Calculated properties

gas-phase dissociation Sn(NEtMe)2⁻ → Sn(NEtMe)⁻ + NEtMe; ωB97M-V//ωB97X-D3(BJ) (remark: not checked against measurements); energy of dissociation at 0 K: 2.35 eV
Ti2InN MAX phase, crystal structure from r2SCAN; HSE; G/A (ballistic) across (0001): 0.475 ×10¹⁵ S/m²; G/A (ballistic) across (10-10): 0.400 ×10¹⁵ S/m²; G/A (ballistic) across (11-20): 0.400 ×10¹⁵ S/m²; G/A (ballistic) across (10-11): 0.409 ×10¹⁵ S/m²
a 5-atom Co cluster on bare TiC(100), unreacted with the surface; RPBE (remark: the same calculation in r2SCAN+rVV10 missed its lab check; rests on an intact structure that is metastable against reacting with the surface); energy of the heaped or upright form less the flat-lying form: -0.46 eV
the aqueous conversion of [Cu(H3SiO4)(H2O)5]⁺ (octahedral, doublet, ligand bound by 1 O, protonated at O ×3) to [Cu(H3SiO4)(H2O)3]⁺ (square planar, doublet, ligand bound by 1 O, protonated at O ×3), balanced by liquid water; ligand, in any protonation state: silicate; PBE0-D3(BJ)/SMD//B3LYP-D4 with no outer waters (remark: not checked against measurements); standard Gibbs energy difference (products − reactants) at 25 °C: 0.1 kJ mol⁻¹